Simulation summary

Ru2PS2Br in P21, +1.5% biaxial strain in the (001) plane | LDA (remark: doubtful: the average over energy may be far from the value at the Fermi level itself, and can even change the other way) | density of states within about 0.4 eV of the Fermi level: 0.221 states/eV per atom
Ru6MoSi6 in P6/mmm, on the lattice of Ni6MoSi6 | GGA-PBEsol | density of states within about 0.4 eV of the Fermi level: 0.681 states/eV per atom
Co10NiPd in P3m1 | WC | density of states within about 0.4 eV of the Fermi level: 0.993 states/eV per atom | spin polarisation near the Fermi level: -58.68 % | largest spin moment on one atom: 1.787 μB
Ir11Ni in P-6m2 | LDA | density of states within about 0.4 eV of the Fermi level: 1.301 states/eV per atom
TiTaNb4N6 in P3m1 | r²SCAN | density of states within about 0.4 eV of the Fermi level: 0.266 states/eV per atom
Pd3As in I-4, +1% biaxial strain in the (001) plane | r²SCAN | density of states within about 0.4 eV of the Fermi level: 0.415 states/eV per atom | energy relative to the unstrained cell: 1.022 meV/atom | mean in-plane stress, positive in tension: 1.138 GPa
Ge4WPbO8 in P2/m | GGA-PBEsol | density of states within about 0.4 eV of the Fermi level: 0.169 states/eV per atom
HfSi5C4Ge2 in Pmm2, -1.6% biaxial strain in the (100) plane | GGA-PBE | density of states within about 0.4 eV of the Fermi level: 0.182 states/eV per atom | mean in-plane stress, positive in tension: -4.393 GPa
ordered MoSe0.75Te1.25 in Pm | PBE+D3(BJ) | density of states within about 0.4 eV of the Fermi level: 0.343 states/eV per atom
Sr3Ru2S7 in C2/m | r²SCAN | density of states within about 0.4 eV of the Fermi level: 0.483 states/eV per atom
Sn4Ge7Si in P3m1, -0.8% biaxial strain in the (0001) plane | LDA | density of states within about 0.4 eV of the Fermi level: 0.149 states/eV per atom | mean in-plane stress, positive in tension: -1.119 GPa
TiCr2Ta3C6 in P3 | GGA-PBE | density of states within about 0.4 eV of the Fermi level: 0.498 states/eV per atom
Mn3S2Se in I-4m2, no spin | GGA-PBE | density of states within about 0.4 eV of the Fermi level: 1.113 states/eV per atom | energy relative to the ferromagnetic start: 537.1 meV per Mn atom
Co2Ni3Si10 in Immm | r²SCAN (remark: doubtful: the average over energy may be far from the value at the Fermi level itself, and can even change the other way) | density of states within about 0.4 eV of the Fermi level: 0.145 states/eV per atom
Sr3CrN3 in P63/m, at 5 GPa | r²SCAN | density of states within about 0.4 eV of the Fermi level: 0.236 states/eV per atom
NbMo2N3 in P-6m2, +1% biaxial strain in the (10-10) plane | r²SCAN | density of states within about 0.4 eV of the Fermi level: 0.428 states/eV per atom | energy relative to the unstrained cell: 4.076 meV/atom | mean in-plane stress, positive in tension: 6.714 GPa
WMo2TaTe8 in Pm | rSCAN | density of states within about 0.4 eV of the Fermi level: 0.298 states/eV per atom
Nb3AsP2 in Cm | LAK (remark: doubtful: the average over energy may be far from the value at the Fermi level itself, and can even change the other way) | density of states within about 0.4 eV of the Fermi level: 0.235 states/eV per atom
Se3O4 in Pmmm | PBE+D3(BJ) | density of states within about 0.4 eV of the Fermi level: 0.175 states/eV per atom
W2Sn2Se7Te in P3m1 | r²SCAN+rVV10 | density of states within about 0.4 eV of the Fermi level: 0.231 states/eV per atom
Mn3NiN in P-4m2 | r²SCAN | density of states within about 0.4 eV of the Fermi level: 0.474 states/eV per atom | largest spin moment on one atom: 3.430 μB
Au3Ag4In5 in P3m1, +0.5% biaxial strain in the (0001) plane | optB88-vdW | density of states within about 0.4 eV of the Fermi level: 0.338 states/eV per atom
SnWO5 in Pmma, -0.8% biaxial strain in the (001) plane | rev-vdW-DF2 | density of states within about 0.4 eV of the Fermi level: 0.155 states/eV per atom | mean in-plane stress, positive in tension: -1.702 GPa
CoNi3Si8 in Cmmm | LAK | density of states within about 0.4 eV of the Fermi level: 0.165 states/eV per atom